{"formula": "SmBiV2O8", "sg": "I-4", "xc": "DFT-r2SCAN", "E_f [eV per atom]": -2.69}
{"formula": "antiperovskite Fe₃RhN", "xc": "DFT-r2SCAN", "E_f [eV per atom]": -0.14}
{"formula": "CaBC7", "sg": "P-6m2", "xc": "DFT-PBEsol", "E_f [eV per atom]": -0.12}
{"formula": "Na₂MgNi₃O₈", "sg": "No. 12", "xc": "r2SCAN+U", "E_f [eV per atom]": -1.37}
{"formula": "AgInS2", "sg": "R-3m", "xc": "r2SCAN+rVV10", "E_f [eV per atom]": -0.55}
{"formula": "BaTiO₃", "sg": "No. 20", "xc": "DFT-r2SCAN", "E_f [eV per atom]": -3.38, "experiment": "BaTiO3 (P4mm): formation enthalpy -1659.8 kJ/mol, or -3.4405 eV/atom (298 K)"}
{"formula": "NaGaH₄", "sg": "No. 63", "xc": "r2SCAN+rVV10", "E_f [eV per atom]": -0.16}
{"formula": "CsRb₂Cl₃", "sg": "No. 164", "xc": "DFT-r2SCAN", "E_f [eV per atom]": -2.21}
{"formula": "InGeP", "sg": "No. 160", "xc": "DFT-r2SCAN", "E_f [eV per atom]": -0.21}
{"formula": "Ca2HfTe4", "sg": "Cmmm", "xc": "DFT-r2SCAN", "E_f [eV per atom]": -1.48}
{"formula": "LaSbTe", "sg": "No. 139", "xc": "r2SCAN+rVV10", "E_f [eV per atom]": -1.48}
{"formula": "Cs2SiTe3", "sg": "C2/m", "xc": "DFT-r2SCAN", "E_f [eV per atom]": -0.82}
{"formula": "Sr₂HgS₃", "sg": "No. 12", "xc": "DFT-HSE06", "E_f [eV per atom]": -1.61}
{"formula": "LiAsH₂", "sg": "No. 113", "xc": "r2SCAN+rVV10", "E_f [eV per atom]": -0.15}
{"formula": "RhPb2", "sg": "I4/mmm", "xc": "r2SCAN+rVV10", "E_f [eV per atom]": -0.03}
{"formula": "Li₃PdH₃", "sg": "No. 129", "xc": "DFT-r2SCAN", "E_f [eV per atom]": -0.46}